Simulation summary

According to HISS + one-dimensional multiphonon theory with HSE06 coupling, the carbon-scandium pair (C_{i}–Sc_{Si}) in 4H-silicon carbide (on the quasi-cubic site of Si, net spin 1 μB at charge 0 and 0 μB at charge -1, in a metastable form at charge -1) (remark: from an extrapolated curve; other routes probably dominate; such values missed their lab check badly, and real capture can be far faster) has a direct multiphonon capture cross-section at 300 K (hole capture at charge -1) of 1.1e-21 cm².